Calculated properties

We ran HSE06 on Cd at the In position (site 2 of 4) in orthorhombic In4GaAlSb6 (Pmm2, orthorhombic) (1 out of 8) (remark: doubtful) and found that its energy of substitution is -0.08 eV.
We ran HSE06+D3 on monoclinic Hf3TiSe8 (P2/m, monoclinic) and found that its computed bandgap energy is 0.73 eV.
We ran r2SCAN+SOC on neutral Cu on the Zn site in rhombohedral SrIrCuZn (R3m, rhombohedral) (32-atom supercell, elemental reference states) (remark: doubtful: it includes the strain energy of another functional's geometry) and found that its defect formation enthalpy ΔHf is 0.65 eV.
We ran WC on the (101) surface of TaCu (P4/nmm) (10.4 Å film) (remark: doubtful: it includes the strain energy of another functional's geometry) and found that its surface energy γ is 2.50 J m-2.
When cubic Pd6Zn2B (Fm-3m, cubic) is calculated with BEEF-vdW, the density of states within about 0.2 eV of the Fermi energy is 0.402 states/eV per atom.
When the (100) facet of tetragonal BaFeP (P4/nmm, tetragonal) (5.7-Å-thick slab) is calculated with r²SCAN, the net magnetization is 0.86 μB/atom.
We ran r2SCAN+rVV10 on Pb substituting for P (4-fold site) in Sr2Zn2P3 (P-1) (1 in 12) (remark: doubtful) and found that its total spin moment ms of the cell is 0.222 Bohr magnetons and its maximum local spin moment is 0.035 Bohr magnetons.
We ran GGA-PBEsol on monoclinic Zn2CdHg2Se2Te3 (Cm, monoclinic) and found that its cell volume per atom is 29.4 Å3/atom.
When cubic PtBiAs (P2_13, cubic) is calculated with SevenNet-l3i5 (machine-learned potential), the cell volume per atom is 22.4 Å3/atom.
We ran HSE06 on the (010) surface of MgSn2Sb2 (Cmc21) (8.6 Å film) (remark: doubtful: this k-mesh is coarse for a metal) and found that its ionization potential is 4.58 eV.
When neutral Sr on the In site in tetragonal SrMgIn2Al (I-4m2, tetragonal) (25-atom supercell, elemental reference states) is calculated with HSE06 (remark: doubtful: it includes the strain energy of another functional's geometry), the defect formation enthalpy ΔHf is 2.53 eV.
We ran HSE06+D3(BJ) on Ag at the Sn position in 4H-SnS2 (P6_3mc, hexagonal) (1 out of 8) and found that its energy of substitution is 3.76 eV.
When Au at the Al position (site 1 of 2) in rhombohedral Al4Zr2C5 (R-3m, rhombohedral) (1 out of 12) is calculated with GGA-PBEsol, the unit-cell edge length a is 3.329 Å, the length of lattice vector c is 41.70 Å, the average of the 4 shortest interatomic distances from the doping site is 2.200 Å and the relative change in volume per atom is 1.983 %.
When Zr at the Ta position in L21 TaCo2Al (1 out of 8) is calculated with r²SCAN, the density of states within about 0.4 eV of the Fermi energy is 0.245 states/eV per atom, the spin polarization ratio near the Fermi energy is 95.13 %, the total spin moment ms of the cell is 15 Bohr magnetons and the maximum local spin moment is 1.135 Bohr magnetons.
We ran MEAM (force field) on orthorhombic Ti5Pd (Cmmm, orthorhombic) and found that its cell volume per atom is 16.7 Å3/atom.
We ran LDA on the (100) facet of tetragonal Cu2AlBS4 (I-4, tetragonal) (7.6-Å-thick slab) and found that its CBM depth below vacuum is 4.53 eV.
When a 2D sheet of rhombohedral Sn2O3 (R-3, rhombohedral) (1-layer) is calculated with r²SCAN, the me* is 0.72 m0.
We ran LDA on the neutral Sc vacancy (site 1 of 2) in orthorhombic Sc3TiN4 (Cmmm, orthorhombic) (32-atom simulation cell) and found that its density of states within about 0.4 eV of the Fermi energy is 0.108 states/eV per atom.
We ran r²SCAN on the (010) facet of monoclinic SrZn2Sn2 (P2_1/m, monoclinic) (6.8-Å-thick slab) and found that its surface energy γ is 0.67 J m-2.
When Gd substituting for Y in Y2ScIn3Se6 (C2/m) (1 in 6) is calculated with GGA-PBEsol, the unit-cell edge length a is 6.950 Å, the unit-cell parameter b is 11.99 Å, the length of lattice vector c is 7.904 Å, the average of the 6 shortest interatomic distances from the doping site is 2.859 Å and the relative change in volume per atom is 0.197 %.
We ran HSE12 on monoclinic InTeS (P2_1/c, monoclinic) and found that its computed bandgap energy is 0.00 eV.
We ran GGA-PBEsol on the (110) facet of monoclinic Sr2Ru3O8 (C2/m, monoclinic) (10.8-Å-thick slab) (remark: doubtful) and found that its work function φ is 3.70 eV.
We ran HSE06+D3(BJ) on Nb at the S position in monoclinic SO3 (P2_1/c, monoclinic) (1 out of 8) and found that its computed ε(lowest unoccupied) − ε(highest occupied) is 3.099 eV, its total spin moment ms of the cell is 1 Bohr magnetons and its maximum local spin moment is 0.705 Bohr magnetons.
We ran r2SCAN+SOC on Hf at the Sc position in orthorhombic MgScRhIn3 (Pmma, orthorhombic) (1 out of 4) and found that its density of states within about 0.4 eV of the Fermi energy is 0.312 states/eV per atom.